Calculated properties

crystal; symmetry; theory; result; observed
SiO2 (silicon dioxide); Cc, monoclinic; r2SCAN shifted to the HSE06 gap; "refractive index extrapolated to infinite wavelength 1.45; ε∞ 2.10; RI at 589 nm 1.46; long-wavelength birefringence 0.006; birefringence at 589 nm 0.006; Abbe's number 90"; "refractive index 1.47 (tridymite, at 589 nm, average over directions), size of the birefringence 0.004 (tridymite (monoclinic), at 589 nm); SiO2 (amorphous): electronic permittivity 2.25"
Mn-Ga-Al compound Mn5Ga2Al; I4/mmm, tetragonal; r2SCAN meta-GGA; largest spin magnetic moment in an atom-centered sphere 3.81 μ_B; -
cesium magnesium plutonium chloride (Cs3Mg2PuCl9); P-3m1, trigonal; r2SCAN+rVV10; "unsigned on-site spin magnetic moment (Pu, w/ SOC) 5.25 μ_B; net spin magnetisation including spin-orbit coupling 5.87 μB per formula unit"; -
Sr-Mg-Pd-Sn compound Sr2MgPd3Sn4; P-4m2, tetragonal; r2SCAN meta-GGA; "average net Bader charge per Sr atom 1.41 e; average net Bader charge per Mg atom 1.49 e; average net Bader charge per Pd atom -0.99 e; average net Bader charge per Sn atom -0.34 e"; -
Mg-Ga-Al compound Mg5Ga12Al2; C2/m, monoclinic; r2SCAN meta-GGA; "average net Bader charge per Mg atom 1.52 e; average net Bader charge per Ga atom -0.78 e; average net Bader charge per Al atom 0.88 e"; -
Cu5O12P2; P-1, triclinic; r2SCAN meta-GGA; "principal component of the electric field gradient at the phosphorus site 3.12 ×10²¹ V/m²; asymmetry parameter of the electric field gradient at P 0.81"; -
Ga2Ba2As2P; C2/m, monoclinic; r2SCAN+rVV10; "Im ε_inter at ħω = 0.5 eV 1.9; Im ε_inter at ħω = 0.75 eV 5.8; Im ε_inter at ħω = 1 eV 3.5; Im ε_inter at ħω = 1.25 eV 3.4; Im ε_inter at ħω = 1.5 eV 8.6; Im ε_inter at ħω = 2 eV 10"; -
C22H28I4N4O2PtS2; P-1, triclinic; r2SCAN+rVV10; volume per atom 11.8 Å³/atom; -
Pb2HgO2(SO4); P-1; r2SCAN+rVV10 shifted to the HSE06 gap; "589 nm refractive index along an indicatrix axis inclined at 41° to b 2.02; principal refractive index at 589 nm (axis inclined 17° to c) 2.07; refractive index at 589 nm in a direction 11° from the a axis 2.12"; -
K3UBr6; P21/c; r2SCAN+U shifted to the HSE06 gap; "refractive index extrapolated to infinite wavelength 1.72; ε∞ 2.94; RI at 589 nm 1.76; long-wavelength birefringence 0.006; birefringence at 589 nm 0.008; Abbe's number 18"; -
calcium bismuth oxide (CaBi2O4); Cm, monoclinic; r2SCAN meta-GGA; enthalpy of formation -1.76 eV/atom; -
rubidium europium fluoride (RbEu2F7); Cmmm, orthorhombic; r2SCAN meta-GGA; volume per atom 18.5 Å³/atom; -
magnesium rhodium copper silicide (Mg2Rh5CuSi2); P4/mbm, tetragonal; r2SCAN meta-GGA; "CIELAB lightness 76; a* 1; CIE b* 4; C* value in CIELAB color space 4"; -
lanthanum cobalt nitride (La2CoN2); I4/mmm, tetragonal; r2SCAN meta-GGA; "number of electrons in occupied 2p states per N atom 4.0; EF-referenced center of mass of the occupied N 2p partial DOS -3.57 eV"; -
YMgGa4; Immm; r2SCAN meta-GGA; "ε1 at 633 nm -3.7; imaginary dielectric function ε2(633 nm) 34"; -
strontium rhodium palladium antimonide (SrRhPdSb2); P4/nmm, tetragonal; r2SCAN meta-GGA; "plasma energy ħω_p 4.53 eV; root-mean-square Fermi velocity 6.10 ×10⁵ m/s; resistivity–mean free path product (ρλ) 15.6 ×10⁻¹⁶ Ω m²; ħω_p,min 3.23 eV; max. plasma freq. 5.05 eV; ρ × λ (best axis) 12.5 ×10⁻¹⁶ Ω m²"; -